Ca1 O4 Rh3 in Pm-3n, fluorine incorporated on the oxygen sublattice, 1 in 16
functional: rMS-RPBEl
mean density of states in a window of roughly ±0.4 eV centred on E_F: 0.755 states/eV per atom